amorphous SiO2 with 4.1 OH per nm², reaction O-[C3H9Si]* + TaCl5 → O-TaCl4* + [C3H9Si]Cl at a full inhibitor layer of (dimethylamino)trimethylsilane (bound by SiMe3(NMe2) + H* → SiC3H9* + C2H7N; 2.8 per nm²), less one molecule per cell,, 1.45 nm² cell, gas at 10 Pa | transition-state theory on optB88-vdW//r2SCAN+rVV10 (remark: not checked against measurements; one patch of a glass that a learned potential made; the slab has a lower form; with estimated vibrations) | base-10 logarithm of the per-site net rate in s⁻¹ at 250 °C, assuming no competing reactions -8.0 | base-10 logarithm of the per-site net rate in s⁻¹ at 400 °C, assuming no competing reactions -6.3 | base-10 logarithm of the per-site net rate in s⁻¹ at 550 °C, assuming no competing reactions -5.3
a-HfO2 (6.7 OH/nm²), reaction MoCl5 → MoCl4* + Cl* at a full inhibitor layer of ethanol (bound by EtOH + OH* → C2H5O* + H2O; 5.9 per nm²), less one molecule per cell,, supercell area 1.19 nm², p_gas = 10 Pa | transition-state theory on HSE06-D3(BJ)//r2SCAN+rVV10 (remark: not checked against measurements; in the adsorbed product the ligand only bridges to the surface; its electronic state is in doubt; one patch of a glass that a learned potential made; other bonds change too; the product can fall back, so it assumes a further step that takes 1 s; with estimated vibrations) | base-10 logarithm of the per-site net rate in s⁻¹ at 250 °C, assuming no competing reactions -13.9 | base-10 logarithm of the per-site net rate in s⁻¹ at 400 °C, assuming no competing reactions -11.2 | base-10 logarithm of the per-site net rate in s⁻¹ at 550 °C, assuming no competing reactions -9.6
amorphous Al2O3 with 7.2 OH per nm², reaction O-H* + SiMe2(nOct)(NMe2) → O-SiMe2(nOct)* + HNMe2 (SiMe2(nOct)(NMe2) = (dimethylamino)dimethyl(octyl)silane), 2.22 nm² cell, gas at 10 Pa | transition-state theory on r2SCAN+rVV10 (remark: this method missed its lab check on sticking probabilities; a lower path may exist; crowded by its periodic images; one patch of a glass that a learned potential made; the slab has a lower form) | base-10 logarithm of the per-site net rate in s⁻¹ at 150 °C, assuming no competing reactions -1.1 | base-10 logarithm of the per-site net rate in s⁻¹ at 250 °C, assuming no competing reactions -1.3 | base-10 logarithm of the per-site net rate in s⁻¹ at 350 °C, assuming no competing reactions -2.0 | base-10 logarithm of the per-site net rate in s⁻¹ at 450 °C, assuming no competing reactions -2.5
bare Ru(0001), reaction HfCl4 → HfCl3* + Cl* at a full inhibitor layer of CF3COOH (bound by CF3COOH → C2O2F3* + ½ H2; 6.3 per nm²), 1.57 nm² cell, gas at 10 Pa | transition-state theory on r2SCAN+rVV10 (remark: not checked against measurements; the inhibitors move aside, over an unknown barrier; with estimated vibrations) | base-10 logarithm of the per-site net rate in s⁻¹ at 150 °C, assuming no competing reactions -22.9 | base-10 logarithm of the per-site net rate in s⁻¹ at 250 °C, assuming no competing reactions -18.7 | base-10 logarithm of the per-site net rate in s⁻¹ at 350 °C, assuming no competing reactions -15.8
2×1-reconstructed Si(100) with both atoms of each dimer terminated by one H apiece, reaction AsH3 → AsH2* + H* (opening one of the surface's Si-Si bonds), supercell area 1.18 nm², p_gas = 10 Pa | transition-state theory on rev-vdW-DF2//r2SCAN+rVV10 (remark: this method missed its lab check on sticking probabilities) | base-10 logarithm of the per-site net rate in s⁻¹ at 150 °C, assuming no competing reactions -17.2 | base-10 logarithm of the per-site net rate in s⁻¹ at 250 °C, assuming no competing reactions -13.7 | base-10 logarithm of the per-site net rate in s⁻¹ at 350 °C, assuming no competing reactions -11.3 | base-10 logarithm of the per-site net rate in s⁻¹ at 450 °C, assuming no competing reactions -9.5
clean Cu(111), reaction [CH2S]H* + RuO4 → [CH2S]ORuO2(OH)* at a full inhibitor layer of methanethiol (bound by MeSH → CH3S* + ½ H2; 6.1 per nm²), supercell area 1.48 nm², p_gas = 10 Pa | transition-state theory on optB88-vdW//r2SCAN+rVV10 (remark: not checked against measurements; the adsorbed precursor is ionized, so this holds only at about one per cell; with estimated vibrations) | base-10 logarithm of the per-site net rate in s⁻¹ at 150 °C, assuming no competing reactions -2.1 | base-10 logarithm of the per-site net rate in s⁻¹ at 250 °C, assuming no competing reactions -1.6 | base-10 logarithm of the per-site net rate in s⁻¹ at 350 °C, assuming no competing reactions -2.2
hydroxylated monoclinic ZrO2(-111) with 4.5 bridging OH nm⁻², reaction RuCpEt(CO)2 → Ru(C5H5)(CO)2* + Et* (RuCpEt(CO)2 = dicarbonyl(cyclopentadienyl)(ethyl)ruthenium), supercell area 1.33 nm², p_gas = 10 Pa | transition-state theory on optB88-vdW//r2SCAN+rVV10 (remark: r2SCAN+rVV10 missed its lab check on sticking probabilities; a higher saddle may lie on the way; a lower path may exist; the product can fall back, so it assumes a further step that takes 1 s; the saddle covers only part of the step; with estimated vibrations) | base-10 logarithm of the per-site net rate in s⁻¹ at 150 °C, assuming no competing reactions -16.6 | base-10 logarithm of the per-site net rate in s⁻¹ at 250 °C, assuming no competing reactions -16.2 | base-10 logarithm of the per-site net rate in s⁻¹ at 350 °C, assuming no competing reactions -15.9 | base-10 logarithm of the per-site net rate in s⁻¹ at 450 °C, assuming no competing reactions -15.6
clean W(110), reaction WCl5 → WCl4* + Cl* at a full inhibitor layer of acetylacetone (enol) (bound by Hacac → C5H7O2* + ½ H2; 2.7 per nm²), supercell area 1.48 nm², p_gas = 10 Pa | transition-state theory on r2SCAN+rVV10 (remark: not checked against measurements; from a constrained structure, not a true saddle; the adsorbed precursor is ionized, so this holds only at about one per cell; the product can fall back, so it assumes a further step that takes 1 s; the top may be a constrained point on the way into the layer; with estimated vibrations) | base-10 logarithm of the per-site net rate in s⁻¹ at 250 °C, assuming no competing reactions -7.7 | base-10 logarithm of the per-site net rate in s⁻¹ at 400 °C, assuming no competing reactions -9.1 | base-10 logarithm of the per-site net rate in s⁻¹ at 550 °C, assuming no competing reactions -9.9
clean Mo(110), reaction pyridine → C5H4N* + H* (by C-H scission), supercell area 1.12 nm², p_gas = 10 Pa | transition-state theory on r2SCAN+rVV10 (remark: this method missed its lab check on sticking probabilities; assumes that the H is carried off) | base-10 logarithm of the per-site net rate in s⁻¹ at 150 °C, assuming no competing reactions 4.4 | base-10 logarithm of the per-site net rate in s⁻¹ at 250 °C, assuming no competing reactions 4.4 | base-10 logarithm of the per-site net rate in s⁻¹ at 350 °C, assuming no competing reactions 4.4 | base-10 logarithm of the per-site net rate in s⁻¹ at 450 °C, assuming no competing reactions 4.3
clean TiN(100), reaction MoCl5 → MoCl4* + Cl* at a full inhibitor layer of acetic acid (bound by AcOH → C2H3O2* + ½ H2; 5.6 per nm²), supercell area 1.78 nm², p_gas = 10 Pa | transition-state theory on optB88-vdW//r2SCAN+rVV10 (remark: not checked against measurements; a product has no bond to the surface, and might desorb; each molecule is taken to wait as the bound ion; from a constrained structure, not a true saddle; its electronic state is in doubt; the adsorbed precursor is ionized, so this holds only at about one per cell; the product can fall back, so it assumes a further step that takes 1 s; with estimated vibrations) | base-10 logarithm of the per-site net rate in s⁻¹ at 250 °C, assuming no competing reactions -20.1 | base-10 logarithm of the per-site net rate in s⁻¹ at 400 °C, assuming no competing reactions -17.0 | base-10 logarithm of the per-site net rate in s⁻¹ at 550 °C, assuming no competing reactions -16.6
a-MoO3 with 4.1 OH/nm² (Mo native oxide model), reaction O-H* + Mo(cht)(CO)3 → O-Mo(CO)3(cht·H)* (Mo(cht)(CO)3 = tricarbonyl(cycloheptatriene)molybdenum), supercell area 1.46 nm², p_gas = 10 Pa | transition-state theory on HSE06-D3(BJ)//r2SCAN+rVV10 (remark: r2SCAN+rVV10 missed its lab check on sticking probabilities; an electron probably moves on adsorption; its electronic state is in doubt; one patch of a glass that a learned potential made; with estimated vibrations) | base-10 logarithm of the per-site net rate in s⁻¹ at 150 °C, assuming no competing reactions -16.3 | base-10 logarithm of the per-site net rate in s⁻¹ at 250 °C, assuming no competing reactions -13.6 | base-10 logarithm of the per-site net rate in s⁻¹ at 350 °C, assuming no competing reactions -11.8 | base-10 logarithm of the per-site net rate in s⁻¹ at 450 °C, assuming no competing reactions -10.5
amorphous Si3N4 surface with 4.3 NH2 nm⁻² and 4.3 NH nm⁻², reaction N-H* + Hf(NMe2)4 → N-Hf(NMe2)3* + HNMe2 (Hf(NMe2)4 = tetrakis(dimethylamido)hafnium) at a full inhibitor layer of methanesulfonic acid (bound by MeSO3H + NH2* → CH3SO3* + NH3; 3.4 per nm²), less one molecule per cell,, supercell area 1.16 nm², p_gas = 10 Pa | transition-state theory on r2SCAN+rVV10 (remark: not checked against measurements; its edge-sharing tetrahedra may be unusually reactive; one patch of a glass that a learned potential made; the slab has a lower form; with estimated vibrations) | base-10 logarithm of the per-site net rate in s⁻¹ at 150 °C, assuming no competing reactions -11.5 | base-10 logarithm of the per-site net rate in s⁻¹ at 250 °C, assuming no competing reactions -10.8 | base-10 logarithm of the per-site net rate in s⁻¹ at 350 °C, assuming no competing reactions -10.3
Cu2O(100) with 5.6 bridging OH per nm² (a model of copper's native oxide), reaction O-H* + Hf(NMe2)4 → O-Hf(NMe2)3* + HNMe2 (Hf(NMe2)4 = tetrakis(dimethylamido)hafnium) at a full inhibitor layer of aniline (bound by aniline + OH* → C6H6N* + H2O; 4.2 per nm²), 1.43 nm² cell, gas at 10 Pa | transition-state theory on optB88-vdW//r2SCAN+rVV10 (remark: not checked against measurements; from a constrained structure, not a true saddle; the final products' energy is unknown; with estimated vibrations) | base-10 logarithm of the per-site net rate in s⁻¹ at 150 °C, assuming no competing reactions -51.8 | base-10 logarithm of the per-site net rate in s⁻¹ at 250 °C, assuming no competing reactions -43.0 | base-10 logarithm of the per-site net rate in s⁻¹ at 350 °C, assuming no competing reactions -36.9
bare Co(0001), reaction Hf(NMe2)4 → C8H23HfN4* + H* (by C-H scission; Hf(NMe2)4 = tetrakis(dimethylamido)hafnium) at a full inhibitor layer of acetylacetone (enol) (bound by Hacac → C5H7O2* + ½ H2; 2.7 per nm²), 1.47 nm² cell, gas at 10 Pa | transition-state theory on r2SCAN+rVV10 (remark: not checked against measurements; a product has no bond to the surface, and might desorb; assumes that the H is carried off; from a constrained structure, not a true saddle; the inhibitors move aside, over an unknown barrier; with estimated vibrations) | base-10 logarithm of the per-site net rate in s⁻¹ at 150 °C, assuming no competing reactions -20.2 | base-10 logarithm of the per-site net rate in s⁻¹ at 250 °C, assuming no competing reactions -17.4 | base-10 logarithm of the per-site net rate in s⁻¹ at 350 °C, assuming no competing reactions -15.4